DFT results

formula & system & functional & result \\
\hline
[Ru(C5H7O2)2(H2O)2]⁺ in aqueous solution & octahedral, doublet, ligand bound by 4 carbonyl O; ligand, in any protonation state: acetylacetonate & ωB97M-V/SMD//B3LYP-D4 with no outer waters & ε_HOMO -8.803 eV; LUMO level (possibly a diffuse orbital) -0.859 eV; ΔG_solv (implicit solvent) -245.8 kJ/mol; dipole moment about the center of mass 6.00 D \\
aqueous-phase [Fe(CH2N5)(OH)(H2O)4] & octahedral, quintet, ligand bound by 1 ring N; ligand, in any protonation state: 5-aminotetrazolate & ωB97M-V/SMD//B3LYP-D4 with no outer waters & ε_HOMO -8.168 eV; LUMO level (possibly a diffuse orbital) 0.606 eV; ΔG_solv (implicit solvent) -183.8 kJ/mol; total dipole μ_tot 9.87 D \\
aqueous species Zr(C3H3O4)(OH)(H2O)4²⁺ & pentagonal bipyramidal, singlet, ligand bound by 2 carboxyl O, protonated at carboxyl O; ligand, in any protonation state: malonate & ωB97M-V/SMD//B3LYP-D4 with no outer waters & ε_HOMO -10.788 eV; LUMO level (possibly a diffuse orbital) 0.357 eV; ΔG_solv (implicit solvent) -978.3 kJ/mol; dipole moment about the center of mass 21.74 D \\
aqueous-phase [RuO(C2O4)(H2O)3] & octahedral, triplet, ligand bound by 2 carboxyl O; ligand, in any protonation state: oxalate & ωB97M-V/SMD//B3LYP-D4 with no outer waters & ε_HOMO -9.359 eV; LUMO level (possibly a diffuse orbital) -0.484 eV; ΔG_solv (implicit solvent) -264.1 kJ/mol; total dipole μ_tot 22.12 D \\
aqueous-phase [Mn(NH3)5(H2O)]3+ & octahedrally coordinated, four unpaired electrons, S = 2 & ωB97M-V/SMD//B3LYP-D4 with no outer waters & ε_HOMO -10.286 eV; LUMO level (possibly a diffuse orbital) -1.697 eV; ΔG_solv (implicit solvent) -1821.0 kJ/mol; dipole moment about the center of mass 1.53 D \\
[Fe(C6H5O2)(H2O)4]⁺ in aqueous solution & octahedral, quintet, ligand bound by 1 phenolic O and 1 phenolic OH, protonated at coordinated phenolic O; ligand, in any protonation state: catecholate & ωB97M-V/SMD//B3LYP-D4 with no outer waters & ε_HOMO -7.825 eV; LUMO level (possibly a diffuse orbital) 0.457 eV; ΔG_solv (implicit solvent) -345.4 kJ/mol; dipole moment about the center of mass 11.46 D \\
aqueous [Mn(C3H2O4)2(H2O)2]²⁻ & octahedral, sextet, ligand bound by 4 carboxyl O; ligand, in any protonation state: malonate & ωB97M-V/SMD//B3LYP-D4 with no outer waters & ε_HOMO -8.311 eV; LUMO level (possibly a diffuse orbital) 0.724 eV; ΔG_solv (implicit solvent) -841.6 kJ/mol; dipole moment about the center of mass 14.30 D \\
aqueous [Mn(C2H7NO)2(H2O)2]²⁺ & distorted octahedral, sextet, ligand bound by 2 alcohol OH and 2 amine N, protonated at coordinated alcohol O ×2; ligand, in any protonation state: ethanolamine & ωB97M-V/SMD//B3LYP-D4 with no outer waters & ε_HOMO -8.884 eV; LUMO level (possibly a diffuse orbital) 0.515 eV; ΔG_solv (implicit solvent) -787.6 kJ/mol; dipole moment about the center of mass 4.93 D \\
[InBr2(H2O)4]⁺ in aqueous solution & octahedral coordination, spin singlet & ωB97M-V/SMD//B3LYP-D4 with no outer waters & ε_HOMO -9.955 eV; LUMO level (possibly a diffuse orbital) -0.156 eV; ΔG_solv (implicit solvent) -428.5 kJ/mol; dipole moment about the center of mass 20.84 D \\
[La(C6H6O7)(H2O)7]⁺ in aqueous solution & capped square antiprismatic, singlet, ligand bound by 2 carboxyl O, protonated at alcohol O and carboxyl O; ligand, in any protonation state: citrate & ωB97M-V/SMD//B3LYP-D4 with no outer waters & ε_HOMO -9.863 eV; LUMO level (possibly a diffuse orbital) 0.329 eV; ΔG_solv (implicit solvent) -598.0 kJ/mol; dipole moment about the center of mass 31.64 D \\
[Mg(C6H5O2)(H2O)4]⁺ in aqueous solution & octahedral, singlet, ligand bound by 1 phenolic O and 1 phenolic OH, protonated at coordinated phenolic O; ligand, in any protonation state: catecholate & ωB97M-V/SMD//B3LYP-D4 with no outer waters & ε_HOMO -7.721 eV; LUMO level (possibly a diffuse orbital) 0.458 eV; ΔG_solv (implicit solvent) -346.8 kJ/mol; dipole moment about the center of mass 16.66 D \\
aqueous [GeF(OH)(H2O)2] & seesaw, singlet & ωB97M-V/SMD//B3LYP-D4 with no outer waters & ε_HOMO -9.207 eV; LUMO level (possibly a diffuse orbital) 0.994 eV; ΔG_solv (implicit solvent) -100.3 kJ/mol; total dipole μ_tot 7.04 D \\